Calculated properties

| formula | space group | system | functional | result |
|---|---|---|---|---|
| O₁₄P₄V₃ | P2₁/c | - | r2SCAN+U | volume 11.8 Å³/atom |
| apatite calcium fluoride phosphate | - | - | GW (G0W0@r2SCAN) | calculated band gap 8.92 eV |
| CuIn₃Sb₂Te₂ | P4̄m2 | carriers: electrons | hybrid DFT (HSE06) | electron mass in HSE06, in the lightest direction 0.05 mₑ; electron mass in HSE06, in the heaviest direction 0.05 mₑ; assured density-of-states mass of the electrons in HSE06 0.04 mₑ; complexity factor of the electrons in HSE06 0.8; assured complexity factor of the electrons in HSE06 0.8; least vertical distance from the electrons' band to the next, near its edge, in HSE06 1.39 eV |
| Fe₅Pt (101) | Cmmm | - | DFT (r2SCAN) | surface energy 2.48 J/m2 |
| Li₃Ni₅O₁₀ | P1 | - | r2SCAN+U | net moment 0.00 μB/atom |
| Cu₃HgTe₂ | C2/m | - | r2SCAN+rVV10 | volume 22.4 Å³/atom |
| Al₃AuHf₂ (0001) | R3̄m | - | r2SCAN+rVV10 | surface energy 2.12 J/m2 |
| AlCd₂CuS₂Se₂ | Cm | - | phonons at Γ and the response to a field (r2SCAN+rVV10) | static permittivity, as AMSET was given it 9.0; polar phonon's effective energy 25 meV |
| Ga₂O₅Si | Pnnm | temperature: 300, mass of: Ga, mass: 27.0 | Boltzmann equation in r2SCAN, with Ga's mass set to 27 | mean lattice thermal conductivity at 300 K by the Boltzmann equation in r2SCAN, with one element's mass changed 6.38 W/(m K); lattice thermal conductivity in its best direction at 300 K by the Boltzmann equation in r2SCAN, with one element's mass changed 7.45 W/(m K); lattice thermal conductivity in its worst direction at 300 K by the Boltzmann equation in r2SCAN, with one element's mass changed 4.23 W/(m K); ratio of the best direction's lattice thermal conductivity to the worst's at 300 K by the Boltzmann equation in r2SCAN, with one element's mass changed 1.76; mean lattice thermal conductivity with one isotope of each element at 300 K by the Boltzmann equation in r2SCAN, with one element's mass changed 6.42 W/(m K); mean width of the phonons, as a share of their frequency, at 300 K by the Boltzmann equation in r2SCAN, with one element's mass changed 2.99 % |
| BiNbO₆Ti | Pna2₁ | - | hybrid DFT (HSE06) | calculated band gap 3.74 eV |
| GeSi2O6 | C2/c | - | a photodiode's simulation (drift-diffusion, with HSE06's gap and AMSET on r2SCAN's bands) | bandwidth-efficiency product 0.00 GHz; quantum efficiency at 248 nm 0.00 % |
| TiCuSiAs | P4/nmm | - | DFT-PBEsol | density 6.28 g/cm³; energy above competing phases 17 meV/atom; states at Fermi level 0.26 per eV per atom |
| Ca₅O₆Sr | C2/m | - | hybrid DFT (HSE06) | calculated least direct gap 5.47 eV; calculated band gap with spin-orbit coupling 5.17 eV |
| Pd₂Te (130) | Cmc2₁ | - | DFT (r2SCAN) | surface energy 0.54 J/m2 |
| MgB₄ (magnesium tetraboride) | Pnma | - | hybrid DFT (HSE06) | calculated least direct gap 1.09 eV |
| Ge₃Y | Cmcm | - | r2SCAN+rVV10 | net moment 0.00 μB/atom |
| Al₃BN₄ | Cm | - | DFT (r2SCAN) | net moment 0.00 μB/atom |
| As₄GeTh₅ | Immm | - | the Boltzmann equation for a metal (r2SCAN, scaled by Ziman's formula, with PBEsol's spin-orbit correction) | phonon-limited resistivity at 77 K by Ziman's formula in r2SCAN, with any correction for spin-orbit coupling 3.81 μΩ cm |
| Bi₂SbSe₄ | C2/m | - | r2SCAN+rVV10 | spin polarisation of the current, negative for the minority spin 0.00 %; root-mean-square Fermi velocity 5.47 10⁵ m/s; lowest plasma frequency of any direction 1.41 eV; resistivity times mean free path 39.5 10⁻¹⁶ Ω m²; resistivity times mean free path, along the best axis 28.2 10⁻¹⁶ Ω m²; resistivity times mean free path, along the worst axis 119.3 10⁻¹⁶ Ω m² |
| N₂O (nitrous oxide) | Pnma | - | DFT (r2SCAN) | distance of the first peak above the first inflection 0.4 eV |
| AsS₂Sc₄ | Cmcm | - | DFT (r2SCAN) | bulk modulus 98 GPa |
| nordenskiöldine (B₂CaO₆Sn) | - | - | hybrid DFT (HSE06) | lattice thermal conductivity in HSE06 at 300 K in the best direction 12.66 W/(m K) |
| Cd₂CuGaTe₄ | I4̄ | temperature: 300 | r2SCAN+rVV10 | lattice thermal conductivity in its best direction at 300 K by the Boltzmann equation in r2SCAN 4.79 W/(m K); mean lattice thermal conductivity with one isotope of each element at 300 K by the Boltzmann equation in r2SCAN 4.69 W/(m K); share of the heat-carrying phonons' scattering that is by four-phonon collisions at 300 K by the Boltzmann equation in r2SCAN 21.0 %; free path beyond which half of the heat is carried at 300 K by the Boltzmann equation in r2SCAN 155.8 nm; lattice thermal conductivity along a at 300 K by the Boltzmann equation in r2SCAN 4.79 W/(m K); lattice thermal conductivity along b at 300 K by the Boltzmann equation in r2SCAN 4.79 W/(m K) |
| AlPtSc | P6₃/mmc | - | DFT (r2SCAN) | volume 17.1 Å³/atom |